Task: estimate the r²SCAN+rVV10 result for the band of the Si-O stretch of OH bonded to Hf and Si (one mode per cell) at the reacting site after the step Hf-O-H* + Zr(NMe2)4 → Hf-O-Zr(NMe2)3* + HNMe2 (earlier: HfCl4 binds at O-H and loses Cl as HCl, then H2O replaces the grafted group's Cl with OH, releasing HCl (three times)) on α-cristobalite SiO2(101) with a single-silanol density of 4.9 nm⁻² (1.6 nm² cell) (remark: not checked against measurements; the product may have lower forms).
Answer: infrared intensity (per cell, field normal to the surface) 19 km/mol